First-principles data

At the r2SCAN level, an S-substituted N dangling bond with two Si back-bonds near the Si₃N₄/polar GaN interfaces (a-Si₃N₄/GaN(0001̄) N-face, interface 2, 2.5 Å into the a-Si₃N₄) (remark: one site in one model; not checked against measurements) shows a passivation reaction energy (negative if exothermic) exchanging atoms with orthorhombic S8 and N2 molecules (Fermi level at mid-gap of GaN) of -1.43 eV.

At the ωB97X-D3(BJ) level, the reactant complex of the gas-phase protolysis Hf(NH2)2I2 + NH3 → Hf(NH2)3I + HI (singlet) shows a Hf-I distance (bond that the reaction breaks) of 2.74 Å, a Hf-I Mayer bond order (bond that the reaction breaks) of 0.95, a H-N distance (bond that the reaction breaks) of 1.02 Å, a H-N Mayer bond order (bond that the reaction breaks) of 0.97, a Hf-N distance (bond that the reaction forms) of 2.45 Å and a Hf-N Mayer bond order (bond that the reaction forms) of 0.32.

According to ωB97M-V/SMD//B3LYP-D4, the first intermediate in the aqueous cleavage of the Si-O bond of Si(OH)3-OSn(OH)3 (a cluster model of a silicate of Sn) by water (3 further explicit waters, in pure water, associative path; at this point: adduct) has a Si-O Wiberg bond order (bond to the leaving group) of 0.54, an intrinsic atomic orbital charge on the central Si of 1.89 e and an intrinsic atomic orbital charge on the leaving O of -0.86 e.

At the HSE06 level, F-decorated O vacancy near the interface of amorphous HfO₂ on amorphous SiO₂ (distance from interface 1 into the amorphous HfO₂: 5.5 Å) (remark: one site in one model; a lower structure may be missing; not checked against measurements) shows a passivation reaction energy (negative if exothermic) exchanging atoms with F2 molecules (Fermi level at mid-gap of amorphous HfO2) of -5.08 eV and a passivation reaction energy (negative if exothermic) from HF, releasing 1/2 H2 (Fermi level at mid-gap of amorphous HfO2) of -2.17 eV.

According to r2SCAN, Ta at the coincidence interface of Ru(0001) with N-terminated WC-type TaN(0001) (substituting for Ru 1.0 Å from the interface plane, one solute atom per 1.01 nm², matched at 16:13 surface cells, rotated by 13.9°, TaN strained by 2.2% and 2.2%) (remark: not checked against measurements; an idealized interface, with no sites tried inside the TaN) has a segregation energy from a substitutional site in bulk Ru (negative if bound) of -0.60 eV.

According to optB86b-vdW on r2SCAN geometries, K_Ta in Ta₄N₅ (#87) (remark: not checked against measurements) has a solution energy (against bulk K and bulk Ta) of 5.21 eV.

According to HSE06+rVV10 on r2SCAN+rVV10 geometries, Sr single atom + V_Te(top) in free-standing 1H-MoTe₂ monolayer (adsorbed from above, 62-atom sheet supercell) has a highest filled level relative to the vacuum (on the atom's side) of -4.78 eV and a lowest empty level relative to the vacuum (on the atom's side) of -3.37 eV.

According to r2SCAN+rVV10 with HSE06 band edges, Sn_Se in MgZnSe₂ (#115) (atomically ordered alloy) (remark: the host's gap may be too narrow) has a transition level above valence band (+1/0) of 1.32 eV, a transition level below conduction band (+1/0) of 1.62 eV, a transition level above valence band (0/-1) of 2.03 eV and a transition level below conduction band (0/-1) of 0.92 eV.

At the r2SCAN level, a Zn atom (bonded to 4 O; 2.14 Å from the defect) at an O vacancy (charge +2; the missing O was bonded to 1 Ga and 2 Zn; nearest metals Ga at 1.8 Å, Zn at 2.1 Å, Zn at 2.5 Å, Zn at 3.2 Å and Zn at 3.6 Å) in non-crystalline Ga-Zn oxide of metal composition Ga:Zn = 1:5 (remark: not checked against measurements; a learned potential made the glass; without the cell's charged background, about 0.2 eV higher per unit of positive charge; with the core hole its sign may differ) shows an initial-state Zn 1s binding-energy shift (relative to its element's mean in the defect-free film) of 0.50 eV and an initial-state Zn 1s binding-energy shift (relative to the same atom without the defect) of 0.95 eV.

According to r2SCAN ΔSCF on r2SCAN+rVV10 geometries, a Si atom (in C5H16NSi, which has no bond to the surface; bonded to 3 C and N) of reacted SiMe3(NMe2) (turned into C5H16NSi (with H from the slab, with no bond to the surface)) on GaAs(100)-(2×2), ending in As dimers with one H each (θ = 0.78 nm⁻²) (remark: its lab check passed, but had no case like this; other products may be lower) has a core-level Si 2p3/2 binding energy (from the vacuum level of the adsorbate-free surface, calibrated to one measured line) of 107.09 eV.

According to rev-vdW-DF2, the band of the Hf-O stretch of O bonded to Hf and Mo (mixed with the skeletal bend at Mo bonded to Cl, N and four O; the lower in wavenumber of 2 such; one mode per cell) at the reacting site after the step N-H* + MoO2Cl2 → N-MoO2Cl* + HCl on aminated monoclinic HfO2(001), with 3.8 bridging NH2 and 3.8 bridging OH per nm² (1.1 nm² cell) (remark: such values missed their lab check in r2SCAN+rVV10; the product may have lower forms; less sure, as it couples to atoms that were held) has a harmonic wavenumber of 385 cm-1.

At the RPBE + harmonic transition-state theory on rescaled rev-vdW-DF2 geometries and vibrations level, subsurface B migration toward the (101̄1) surface of Ru (1.5 B/nm², most stable site at 2.15–4.3 Å depth → most stable site at depth ≤ 2.15 Å) (remark: not checked against measurements) shows a log10 of the rate constant in s⁻¹ (200 °C) of -3.8, a log10 of the rate constant in s⁻¹ (300 °C) of -0.9 and a log10 of the rate constant in s⁻¹ (400 °C) of 1.2.

At the PBE0-D3(BJ)//ωB97X-D3(BJ) level, the gas-phase dissociative electron attachment e⁻ + MnCp(CO)(SMe2) → MnCp(CO)⁻ + Me2S (remark: not checked against measurements) shows a thermochemical threshold energy at 0 K of 0.05 eV.

At the TASK on r2SCAN geometries level, heavily Ge-doped AlN (P6₃mc) at a doping level of 6.7×10²⁰ cm⁻³ (1.39% of Al replaced) (periodic neutral impurities, r2SCAN lattice of the undoped host, spin-orbit coupling neglected) (remark: not checked against measurements) shows a mean energy of the majority-spin Ge p level in the conduction band (above the valence band edge) of 6.38 eV, a bottom of the majority-spin Ge p level in the conduction band (above the valence band edge) of 6.18 eV, a top of the majority-spin Ge p level in the conduction band (above the valence band edge) of 6.46 eV, a filling of the majority-spin Ge p level in the conduction band of 0.0 % and a share on Ge of the majority-spin Ge p level in the conduction band of 33 %.

According to r2SCAN+rVV10, Sr/Si co-substituted wurtzite AlN with cation-site fractions of 4.17% Sr and 4.17% Si (zero external stress, single Al₄₄Sr₂Si₂N₄₈ SQS cell, lowest-lying free (unconstrained) switching path found, 48-f.u. cell) (remark: not checked against measurements) has a switching barrier of 90.2 meV per formula unit.

According to transition-state theory on PBE0-D3(BJ), the gas-phase reaction Fe(iPr-amd)2 + NH3 → Fe(NH2)(iPr-amd) + HiPr-amd (iPr-amd: N,N'-diisopropylacetamidinato) (remark: not checked against measurements; the saddle lies below the separated products; the reactants first form a complex; the barrier from the reactants' complex may be much higher) has a log10 of the rate per molecule in s⁻¹ under 100 Pa of the co-reactant (200 °C) of 1.4.

At the RPBE on r2SCAN geometries level, Pd-site Ag in amorphous Pd₈₀Si₂₀ (site average) (remark: not checked against measurements; a learned potential made the glass; some hops differ from the host atom's; only 2 sites gave a value; sites were chosen for an easy hop of the host's atom) shows a binding energy to a neighbouring Pd vacancy (positive if they attract) of 0.10 eV.

According to r2SCAN+rVV10, polar orthorhombic (Pca21) Hf0.5Zr0.5O2 with Zn on 3.12% of the cation sites and compensating vacancies on 1.56% of the O sites ((001) film at 0% biaxial strain, one quasi-random Zr16Hf15ZnO63 cell, uniform polarization reversal with the polar and spacer layers swapping roles) (remark: this method missed its lab check; real films switch at far lower fields) has an intrinsic coercive field from the path's steepest slope (forward) of 11.6 MV/cm and an intrinsic coercive field from the path's steepest slope (backward) of 9.6 MV/cm.

At the r2SCAN-D4//ωB97X-D3(BJ) level, the prereaction complex for the ligand exchange Sn(CH₃)₂Cl₂(g) + Al(CH₃)₃(g) → Sn(CH₃)₃Cl(g) + Al(CH₃)₂Cl(g) (spin singlet) (remark: not checked against measurements) shows an enthalpy at 298 K relative to the separated reactants of -44.4 kJ/mol.

At the r2SCAN + transition-state theory level, interstitial H in amorphous In-Ga-Zn oxide (In:Ga:Zn = 1:2:1) (171-atom sample no. 5) (remark: a learned potential made the glass; the activation energy is too high, to judge by measurements) shows a log10 of the defect's diffusivity in cm²/s (at 100 °C, Fermi level at the conduction band minimum, with trapping at charge -1) of -15.2, a log10 of the defect's diffusivity in cm²/s (at 200 °C, Fermi level at the conduction band minimum, with trapping at charge -1) of -12.3, a log10 of the defect's diffusivity in cm²/s (at 300 °C, Fermi level at the conduction band minimum, with trapping at charge -1) of -10.4 and a log10 of the defect's diffusivity in cm²/s (at 400 °C, Fermi level at the conduction band minimum, with trapping at charge -1) of -9.2.

According to transition-state theory on RPBE with PBEsol's prefactor, Sn/Hf(0001) (single adatom) (remark: the same calculation in r2SCAN+rVV10 missed its lab check on barriers; the slab's magnetism may be an artefact) has a rate per path of hopping in the easiest direction (25 °C) of 3.2e+09 s⁻¹, a rate per path of hopping in the easiest direction (100 °C) of 1.1e+10 s⁻¹ and a rate per path of hopping in the easiest direction (250 °C) of 4.8e+10 s⁻¹.

According to LAK ΔSCF on r2SCAN geometries, an added O atom (bonded to 1 Ta at 1.77 Å and 1 Al at 1.91 Å with an angle of 168°; 2.0 Å into the amorphous Al2O3 from the electrode's outer plane) at interstitial O (2.0 Å into the amorphous Al2O3 from the electrode's outer plane) in a stack of amorphous Al2O3 between TaN(001) electrodes with 4.8 more O per nm² (remark: atoms' shifts narrowly missed their lab check; one small model of the interface; the stack has a lower, rebuilt form; includes a wider rearrangement of the stack; atoms move off their sites; the shift's zero is unsure by a few tenths of an eV) has a core-level O 1s binding-energy shift (relative to the mean line 3 to 5.5 Å from the metal in the amorphous Al2O3 without the defect) of -1.66 eV.

According to r2SCAN on HSE06 geometries, the S_C-V_C associate in 4H-carborundum (#186) (4H, charge state +1, S = 1/2, hexagonal and quasi-cubic C sites, approximately Cs symmetry) has a net spin on all the C atoms of 0.36 electrons, a net spin on all the S atoms of 0.00 electrons and a net spin on all the Si atoms of 0.64 electrons.

At the PBE0-D3(BJ)//ωB97X-D3(BJ) level, gaseous Co(vtms)(CO)2(NO) (name: dicarbonyl(nitrosyl)(vinyltrimethylsilane)cobalt) (remark: not checked against measurements) shows a vertical ionization energy of 7.68 eV, an adiabatic ionization energy of 7.12 eV, an adiabatic electron affinity of 1.17 eV and an anion vertical detachment energy of 1.94 eV.

According to CCSD(T)//ωB97X-D3(BJ), the reaction ZrCl₃(O₂CH)(g) → ZrCl₃(g) + O₂CH(g) (remark: not checked against measurements) has a bond dissociation energy at 0 K of 5.45 eV.

According to ωB97M-V/SMD//B3LYP-D4, acid attack by aqueous H₃O⁺ on the silicon nitride model cluster SiF₃-NHSiH₃ with hydrolysis of its Si–N bond (A-type (associative) path, +1 explicit H2O, 1 M etchant) (remark: this method missed its lab check; with so few waters the separated reactants lie too high, so the etchant seems too reactive) has an electronic energy of the product complex relative to the separated reactants of -102.3 kJ/mol.

At the HSE06 level, Si-site S complexed with H in the vicinity of the Si(001)–Si₄O₅N₂ interface (Si side of interface 1, d = 2.9 Å) (remark: one site in one model; not checked against measurements) shows a binding energy (positive if bound) relative to interstitial H 5.5 Å into the Si (Fermi level at the VBM of Si) of 1.13 eV, a binding energy (positive if bound) relative to interstitial H 5.5 Å into the Si (Fermi level at mid-gap of Si) of 1.95 eV and a binding energy (positive if bound) relative to interstitial H 5.5 Å into the Si (Fermi level at the CBM of Si) of 1.75 eV.

According to r2SCAN, a free-standing (111) nanofilm (thickness 1.82 nm) of columbium (#229) (thickness of 19 atomic planes) (remark: magnetic here, unlike the bulk, perhaps spuriously; functionals differ widely on its moments) has a largest atomic magnetic moment of 0.64 μB, a lowest atomic magnetic moment (negative if opposed to the largest) of -0.21 μB and a net sum of the atomic magnetic moments (per 19-atom cell) of 1.48 μB.

According to CCSD(T)//ωB97X-D3(BJ), the gas-phase DEA reaction TaCl₂Br₃ + e⁻ → TaClBr₃ + Cl⁻ (remark: not checked against measurements) has a thermochemical threshold energy at 0 K of -0.01 eV.

At the harmonic transition-state theory on optB88-vdW//rev-vdW-DF2 level, the dissociation of adsorbed Al(CH₃)₂Cl into adsorbed Al(CH₃)₂ and Cl on CH₃-precovered Al/Sc-terminated Al₃Sc(111) (8.6 CH₃/nm²) (surface cell area 1.16 nm²) (remark: the same calculation in rev-vdW-DF2 missed its lab check on clean surfaces' barriers; may be too fast, as any rise to the separated fragments isn't counted) shows a log10 of the forward rate constant in s⁻¹ (200 °C) of -3.7, a log10 of the forward rate constant in s⁻¹ (300 °C) of -1.1, a log10 of the forward rate constant in s⁻¹ (400 °C) of 0.8 and a log10 of the reaction probability per collision from the gas (300 °C, if the layer doesn't block it) of -11.7.

At the r2SCAN on HSE06 geometries level, interstitial Ru in α-Al2O3 (R-3c) (charge +1, spin 1/2, about Ci symmetry, nucleus: O with 4 Al at 1.86 to 2.06 Å and 1 Ru at 2.23 Å, 2.23 Å from the atom with the most spin, mean of 2 alike) (remark: the sign means little, as η is near 1) shows a quadrupole coupling eQVzz/h of ¹⁷O of 1.41 MHz.

According to r2SCAN, an O atom (bonded to 2 In and 2 Zn; 2.92 Å from the defect) at interstitial H (charge +1; as a hydroxyl; nearest metals Zn at 2.4 Å, Zn at 2.4 Å, Zn at 2.5 Å, Zn at 2.6 Å and In at 2.6 Å) in non-crystalline In-Zn oxide of metal composition In:Zn = 1:2 (remark: not checked against measurements; a learned potential made the glass; without the cell's charged background, about 0.2 eV higher per unit of positive charge; with the core hole its sign may differ) has an initial-state O 1s binding-energy shift (relative to its element's mean in the defect-free film) of 0.38 eV and an initial-state O 1s binding-energy shift (relative to the same atom without the defect) of 0.06 eV.